Simulation summary

At the r²SCAN level, the W$_{\mathrm{In}}$–C$_{\mathrm{O}}$ center in bixbyite indium oxide (charge +3, on the In site with 6 O at 2.13 to 2.23 Å) (remark: such values missed their lab check, which had only other elements) shows an initial-state In 3d core-level binding energy shift relative to pristine bulk for an atom 3.1 Å from the defect center (3rd highest value among 3 inequivalent site types at that distance) of 0.79 eV, an In 3d BE shift vs. defect-free bulk in the initial-state approximation (single atom 3.1 Å from the defect centre, 2nd highest in value of 3 environments at this distance) of 0.95 eV, an initial-state In 3d core-level binding-energy shift relative to the perfect crystal (single atom 3.1 Å from the defect center, highest value among 3 inequivalent sites at that distance) of 1.34 eV, an In 3d binding energy shift from the defect-free crystal in the initial-state approximation, for one atom 3.8 Å from the defect centre (lower value of 2 site types at this distance) of 1.22 eV, an initial-state ΔE$_B$(In 3d) w.r.t. perfect crystal (one atom at r = 3.8 Å from defect center, higher-valued of 2 site types at this r) of 1.30 eV and an initial-state In 3d core-level shift ΔE$_B$ with respect to the perfect crystal for the atom at 4.1 Å from the defect centre of 1.28 eV.

According to r²SCAN, the V$_{\mathrm{As}}$–Te$_{\mathrm{As}}$ center in CuAu-I ordered InGaAs$_2$ (space group #115) (In and Ga in alternate (001) planes (the real alloy is mostly random), charge +2) (remark: such values missed their lab check, which had only other elements; one k-point can split like atoms by about 0.3 eV) has an initial-state In 3d core-level shift ΔE$_B$ with respect to the perfect crystal for the atom at 1.3 Å from the defect centre of 0.95 eV, an initial-state In 3d core-level shift ΔE$_B$ with respect to the perfect crystal for the atom at 2.8 Å from the defect centre of 0.78 eV, an initial-state In 3d core-level shift ΔE$_B$ with respect to the perfect crystal for the atom at 3.5 Å from the defect centre of 0.56 eV, an initial-state Ga 2p core-level shift ΔE$_B$ with respect to the perfect crystal for the atom at 3.5 Å from the defect centre of 0.44 eV, an initial-state Ga 2p core-level shift ΔE$_B$ with respect to the perfect crystal for the atom at 3.7 Å from the defect centre of 0.84 eV and an initial-state Ga 2p core-level shift ΔE$_B$ with respect to the perfect crystal for the atom at 4.7 Å from the defect centre of 0.52 eV.